- α-Ga2O3 (#167), As_O defect, relaxed off-site As, interstitial–vacancy-like configuration, defect charge +5: GGA-PBEsol shortest As–O distance among the neighbors of As and of its initial site 1.75 Å, k_stretch(As–O) for the O closest to As among those adjacent to it or to its initial site 21.4 eV/Å², arsenic–oxygen separation (2nd closest O atom neighbouring As or its initial position) 1.78 Å, spring constant for stretching between arsenic and the 2nd closest oxygen atom adjacent to it or to its initial position 17.8 eV/Å², As–O distance for the 3rd nearest O atom among the neighbors of As and of its initial site 2.17 Å, longitudinal spring constant between arsenic and its 3rd nearest oxygen atom among the neighbors of its relaxed and initial positions -0.6 eV/Å²